Simulation summary

r²SCAN+rVV10 run on a parallel bilayer of GaS in AbbA AbbA stacking, under a vertical pressure of 2 GPa, sites lettered from the bottom, anions in capitals (remark: not checked against measurements) finished: energy (enthalpy) relative to AbbA BccB stacking = 145.38 meV per unit cell, interlayer spacing between the facing atomic planes = 3.498 Å